| Compound | Symmetry | Case | Functional | Remark | Result |
|---|---|---|---|---|---|
| Li7Pb2 | P-3m1 | r2SCAN-optimized geometry | PBEsol | - | mean Fermi velocity vF 6.73 ×10⁵ m/s |
| amorphous SiOCN (hydrogen content 11 at.%, cell composition Si40O40N18C10H14) | - | one Ne atom, site: bottleneck of one cell, ring atoms: 8 Si, 1 C, 2 N, 5 O, center to nearest atom of undisturbed glass: 2.13 Å, closest contact: Ne–H 2.23 Å | r2SCAN on r2SCAN+rVV10 geometries | not checked against measurements; the glass is a bond-switching model | activation energy of permeability (peak of the lowest-barrier path across the glass, gas-phase reference) 0.10 eV; migration barrier from the lowest-energy site to the highest saddle point on the most favorable path through the glass 0.16 eV |
| aqueous cleavage of the Si-Si bond of SiH3-SiH3 (a cluster model of silicon) by water | - | direct reaction in pure water with 3 more waters included explicitly, no intermediate adduct | ωB97M-V/SMD//B3LYP-D4 | this method missed its lab check | Gibbs free energy of the reactant complex relative to the separated reactants at 25 °C 18.4 kJ/mol; Gibbs energy of the first transition state relative to the separated reactants (Si-O forms, Si-Si breaks and 2 H transfers, 25 °C) 132.0 kJ/mol; Gibbs energy with respect to the infinitely separated reactants of the intermediate with the bond cleaved and a new group attached to the centre at 25 °C 108.0 kJ/mol; ΔG(separated reactants → product complex) at 25 °C -57.1 kJ/mol |
| a-Al2O3 (7.2 OH/nm²) | - | full inhibitor layer of methanesulfonic acid (bound by MeSO3H + OH* → CH3SO3* + H2O), 1.11 nm² supercell, coverage of 3.6 molecules/nm² | HSE06-D3(BJ)//r2SCAN+rVV10 | r2SCAN+rVV10 missed its lab check on layers' densities and losses; one patch of a glass that a learned potential made; the slab has a lower form | average ΔE of reaction per molecule -1.14 eV; ΔEr of re-attaching the weakest-held molecule -0.87 eV |
| β-phase ZrF4(100) with a single added ZrF4 unit | - | ligand transfer F* + TiCl4 → Cl* + TiFCl3, which hands Cl to the added Zr atom (originally bonded to 6 F), surface unit cell of 1.54 nm² | HSE06-D3(BJ)//r2SCAN+rVV10 | not checked against measurements | adsorption energy of the unreacted molecule (negative = exothermic) -1.00 eV; reaction energy from the separated reactants to the separated products 0.06 eV; energy of the adsorbed product state with respect to the separated reactants -0.97 eV; reaction energy of the product desorption step 1.04 eV |
| HfO2 in the polar orthorhombic Pca2_1 phase | - | (011) film, biaxial in-plane strain of +1% | r2SCAN+rVV10 | - | average volume per cation 33.49 Å3; mean polar shift of the anions from ideal fluorite positions 0.279 Å; average biaxial film stress σf (compressive negative) 3.8 GPa |
| molybdenum | Im-3m | unsupported (100) film with a thickness of 3.94 nm, made, decomposed using atomic-sphere projections, conduction along [001] at 300 K, film of 25 atomic planes | r2SCAN | - | layer-resolved ballistic conductance fraction (layer 7 from the top) 3.8 %; layer-resolved ballistic conductance fraction (layer 8 from the top) 3.5 %; layer-resolved ballistic conductance fraction (layer 9 from the top) 3.7 %; layer-resolved ballistic conductance fraction (layer 10 from the top) 3.4 %; layer-resolved ballistic conductance fraction (layer 11 from the top) 3.7 %; layer-resolved ballistic conductance fraction (layer 12 from the top) 3.5 % |
| gas-phase dissociation Rh(Me-amd)(C2H4)2⁺ → Rh(Me-amd)(C2H4)⁺ + C2H4 | - | Me-amd: N,N'-dimethylacetamidinato | ωB97M-V//ωB97X-D3(BJ) | not checked against measurements | dissociation energy at 0 K 1.33 eV |
| the gas-phase dissociative electron attachment e⁻ + MoO2(OMe) → MoO2⁻ + OCH3 | - | - | CCSD(T)//ωB97X-D3(BJ) | not checked against measurements; some of this molecule's thresholds have a large triples correction | thermodynamic threshold energy at 0 K 2.48 eV |
| MgO | Fm-3m | vacancy of Mg, charge +1, spin 3/2, about C2v symmetry, nucleus: O with 5 Mg at 2.05 to 2.09 Å, 3.03 Å from the atom with the most spin, mean of 2 alike | r2SCAN on HSE06 geometries | HSE06, which gave the structure, may spread the hole too far | ¹⁷O nuclear quadrupole coupling e²Qq/h -2.13 MHz; net unpaired spin inside the atomic Voronoi polyhedron 0.201 electrons |
| bare Ru(0001) | - | trimethylaluminium adsorbed on a full inhibitor layer of acetic acid (bound by AcOH → C2H3O2* + ½ H2; 7.6 per nm²), less one molecule per cell,, 1.57 nm² cell | r2SCAN+rVV10 | not checked against measurements; the inhibitors move aside, over an unknown barrier | adsorption energy of the intact molecule, negative when bound -0.69 eV |
| H on O's site in a stack of orthorhombic Hf0.5Zr0.5O2 between W(001) electrodes with 6.0 more O per nm² | - | 1.2 Å from the outermost atomic plane of the electrode at interface 1, coordinated by 1 W and 2 Zr, 7.5×10¹³ cm⁻² | HSE06 | one site in one model; the defect moves or rebonds away from this site; includes another atom's leaving its site; includes a wider rearrangement of the stack; only its sign was checked against measurements | change in electron barrier height, ΔΦB,n (positive = higher EWF) -0.09 eV |